Simulation summary

| compound | space group | method | static dielectric constant | experimental value |
|---|---|---|---|---|
| rutile HfO2 | P42/mnm | DFT-PBE | 28 | HfO2 (phase not stated): static permittivity 25 (298 K) |